DFT results

Within PBEsol, NbV2MoSe6 (R3, No. 146) is found to have a density of 6.735 g/cm³, a mean distance to the nearest neighbour of 2.492 Å, a lattice constant a of 6.090 Å, a lattice constant c of 17.61 Å and a mean distance from the Se site to its 4 nearest neighbours of 2.521 Å. Within PBE+D3(BJ), tetradymite-type Sb2SeTe2 is found to have a density of 6.462 g/cm³, a mean distance to the nearest neighbour of 2.987 Å, a lattice constant a of 4.189 Å, a lattice constant c of 29.31 Å and a mean distance from the Sb site to its 6 nearest neighbours of 2.990 Å. Measurements on it find a = 4.188, c = 29.937 Å (tetradymite type). Within PBEsol, manganese diselenide (Pa-3, No. 205) is found to have a density of 7.249 g/cm³, a mean distance to the nearest neighbour of 2.400 Å, a lattice constant a of 5.800 Å and a mean distance from the Se site to its 4 nearest neighbours of 2.441 Å. Within PBE, Ba3Mg2Hf3Bi10 (Amm2, No. 38) is found to have a density of 9.239 g/cm³, a mean distance to the nearest neighbour of 3.117 Å, a lattice constant a of 6.759 Å, a lattice constant b of 17.25 Å, a lattice constant c of 9.516 Å and a mean distance from the Bi site to its first shell of neighbours of 3.271 Å. W3ReS2Se6 (P3m1, No. 156) was studied in PBE+D3(BJ), where its density equals 9.304 g/cm³, its mean distance to the nearest neighbour equals 2.491 Å, its lattice constant a equals 3.229 Å, its lattice constant c equals 25.21 Å and its mean distance from the Re site to its 6 nearest neighbours equals 2.528 Å. CrNbC2 (P-6m2, No. 187) was studied in PBE, where its density equals 7.026 g/cm³, its mean distance to the nearest neighbour equals 2.119 Å, its lattice constant a equals 2.902 Å, its lattice constant c equals 5.474 Å and its mean distance from the Cr site to its 6 nearest neighbours equals 2.071 Å. KYSn2O6 (I-42m, No. 121) was studied in PBEsol, where its density equals 5.992 g/cm³, its mean distance to the nearest neighbour equals 2.151 Å, its lattice constant a equals 5.570 Å, its lattice constant c equals 8.245 Å and its mean distance from the K site to its 12 nearest neighbours equals 2.869 Å. ScYAl2O6 (I-42m) was studied in PBEsol, where its density equals 4.880 g/cm³, its mean distance to the nearest neighbour equals 1.936 Å, its lattice constant a equals 5.142 Å, its lattice constant c equals 7.305 Å and its mean distance from the Sc site to its 12 nearest neighbours equals 2.586 Å. Within PBE, Au3AsSe4 (I-42m) is found to have a density of 7.697 g/cm³, a mean distance to the nearest neighbour of 2.559 Å, a lattice constant a of 5.973 Å, a lattice constant c of 11.87 Å and a mean distance from the Au site to its 4 nearest neighbours of 2.596 Å. Within PBEsol, Ta4CrC5 (R-3m, No. 166) is found to have a density of 13.23 g/cm³, a mean distance to the nearest neighbour of 2.175 Å, a lattice constant a of 3.125 Å, a lattice constant c of 37.22 Å and a mean distance from the Cr site to its 6 nearest neighbours of 2.103 Å. Mo3RuPd2Si3 (P3m1, No. 156) was studied in PBE, where its density equals 7.547 g/cm³, its mean distance to the nearest neighbour equals 2.510 Å, its lattice constant a equals 4.011 Å, its lattice constant c equals 10.84 Å and its mean distance from the Pd site to its 8 nearest neighbours equals 2.594 Å. Within PBE, rock-salt YSe (Fm-3m) is found to have a density of 5.803 g/cm³, a mean distance to the nearest neighbour of 2.885 Å, a lattice constant a of 5.771 Å and a mean distance from the Se site to its 6 nearest neighbours of 2.885 Å. Experiment gives it a = 5.711 Å (NaCl type, 298 K). Within PBEsol, FeCdIn8 (C222) is found to have a density of 7.485 g/cm³, a mean distance to the nearest neighbour of 2.701 Å, a lattice constant a of 6.892 Å, a lattice constant b of 10.51 Å, a lattice constant c of 6.660 Å and a mean distance from the Fe site to its 8 nearest neighbours of 2.677 Å. Within PBE, LuHgAlC2 (P-4m2, No. 115) is found to have a density of 8.544 g/cm³, a mean distance to the nearest neighbour of 2.362 Å, a lattice constant a of 3.793 Å, a lattice constant c of 5.761 Å and a mean distance from the Hg site to its 4 nearest neighbours of 2.348 Å. zinc-blende gallium(III) nitride (F-43m, No. 216) was studied in PBE, where its density equals 5.893 g/cm³, its mean distance to the nearest neighbour equals 1.971 Å, its lattice constant a equals 4.553 Å and its mean distance from the Ga site to its 4 nearest neighbours equals 1.971 Å. In experiments on it, the density is 6.095 g/cm³ (zincblende) and a = 4.5 Å (cubic). KCuO (C2/c, No. 15) (under an applied pressure of 2.5 GPa) was studied in r2SCAN, where its density equals 3.608 g/cm³, its mean distance to the nearest neighbour equals 2.069 Å and its mean distance from the K site to its 2 nearest neighbours equals 2.597 Å. Experiment gives KCuO (KAgO type, I-4m2) at ambient pressure a density of 3.27 g/cm³ (directly measured density).